Simulation summary

Formula, System, Theory, Remark, Result
amorphous Al2O3 with 7.2 F per nm², "reaction [C6H7N]* + MoCl5 → [C6H7N]·MoCl5 at a full inhibitor layer of aniline (bound by aniline → aniline*; 0.9 per nm²), 1.11 nm² cell, gas at 10 Pa", transition-state theory on optB88-vdW//r2SCAN+rVV10, not checked against measurements; one patch of a glass that a learned potential made; the slab has a lower form; with estimated vibrations, log10 of the forward rate constant from the adsorbed state (s⁻¹) at 400 °C 3.7
"Ru (0001), bare", "HfCl4 adsorbed on a full inhibitor layer of 1-octanethiol (bound by OctSH → C8H17S* + ½ H2; 5.7 per nm²), less one molecule per cell,, simulation cell cross-section 1.57 nm²", transition-state theory on optB88-vdW//r2SCAN+rVV10, not checked against measurements; it binds more strongly between the inhibitors; rates may be too high at low temperature; the reference layer relaxed to a lower form; with estimated vibrations, decadic logarithm of the molecular desorption rate constant in s⁻¹ at 150 °C 12.1; decadic logarithm of the molecular desorption rate constant in s⁻¹ at 250 °C 13.0
wurtzite CoO(0001) with 5.7 bridging OH per nm² (a model of native cobalt oxide), "reaction C4H9S* → C4H8 + SH* at a full inhibitor layer of butanethiol (bound by BuSH + OH* → C4H9S* + H2O; 5.7 per nm²), simulation cell cross-section 1.40 nm²", transition-state theory on rev-vdW-DF2//r2SCAN+rVV10, r2SCAN+rVV10 missed its lab check on layers' densities and losses; a lower path may exist; a structure isn't fully relaxed; this method nearly closes the oxide's gap, "Arrhenius activation energy E_a,f of the forward step, T = 250 °C 1.76 eV; log10 of the forward rate constant in s⁻¹ at 250 °C -3.2; log10 of the rate constant of the reverse reaction in s⁻¹ at 250 °C 3.0"
bare Cu(111), "reaction [C12H28NSi]* + HfCp(NMe2)3 → NMe2* + [C12H28NSi]Hf(C5H5)(NMe2)2* (HfCp(NMe2)3 = (cyclopentadienyl)tris(dimethylamido)hafnium) at a full inhibitor layer of (dimethylamino)dimethyl(octyl)silane (bound by SiMe2(nOct)(NMe2) → SiC12H28N* + ½ H2; 1.3 per nm²), 1.48 nm² cell", r2SCAN+rVV10, -, shorter reacting Hf-N distance at the transition state 2.39 Å; longer of the two reacting Hf-N distances at the TS 2.93 Å; r‡(N–Cu) for the reacting atoms 2.29 Å
bare a-HfO2, "reaction Ru(tmm)(CO)3 → Ru(tmm)(CO)2* + CO (Ru(tmm)(CO)3 = tricarbonyl(trimethylenemethane)ruthenium) at a full inhibitor layer of (dimethylamino)trimethylsilane (bound by SiMe3(NMe2) → SiC3H9* + C2H6N*; 0.8 per nm²), 1.19 nm² supercell, gas pressure 10 Pa", transition-state theory on r2SCAN+rVV10, not checked against measurements; one patch of a glass that a learned potential made; with estimated vibrations, "base-10 logarithm of the per-site net rate in s⁻¹ at 150 °C, assuming no competing reactions -8.8; base-10 logarithm of the per-site net rate in s⁻¹ at 250 °C, assuming no competing reactions -7.3; base-10 logarithm of the per-site net rate in s⁻¹ at 350 °C, assuming no competing reactions -6.2"
"Pt (111), bare", "reaction [C2H3O2]* + Hf(NMe2)4 → NMe2* + [C2H3O2]Hf(NMe2)3* (Hf(NMe2)4 = tetrakis(dimethylamido)hafnium) at a full inhibitor layer of acetic acid (bound by AcOH → C2H3O2* + ½ H2; 7.2 per nm²), 1.67 nm² supercell, gas pressure 10 Pa", transition-state theory on optB88-vdW//r2SCAN+rVV10, "not checked against measurements; a structure isn't fully relaxed; from a constrained structure, not a true saddle; the final products' energy is unknown; with estimated vibrations", "base-10 logarithm of the per-site net rate in s⁻¹ at 150 °C, assuming no competing reactions -36.0; base-10 logarithm of the per-site net rate in s⁻¹ at 250 °C, assuming no competing reactions -30.3; base-10 logarithm of the per-site net rate in s⁻¹ at 350 °C, assuming no competing reactions -26.4"
"TiN(111), with a full layer of O in the places of the next N, and H on one O in three, carrying the product of O-H* + CoCp(CO)2 → O-Co(CO)2* + CpH", "reaction Co(CO)2* + H2 → CoH(CO)2* + H* (with that H on an atom that held the fragment), simulation cell cross-section 0.93 nm²", RPBE//r2SCAN+rVV10, not checked against measurements; the precursor's own reaction is doubtful, energy of the transition state with respect to the separated reactants 0.44 eV; energy of the adsorbed products relative to the separated reactants 0.40 eV
"W (110), bare", "reaction [C2H5O]* + MoF6 → F* + [C2H5O]MoF5* at a full inhibitor layer of ethanol (bound by EtOH → C2H5O* + ½ H2; 6.7 per nm²), less one molecule per cell,, simulation cell cross-section 1.48 nm²", optB88-vdW//r2SCAN+rVV10, not checked against measurements; other bonds change too; the reference layer relaxed to a lower form; the top is only an upper limit; the top may be a constrained point on the way into the layer, energy of the transition state with respect to the separated reactants -0.75 eV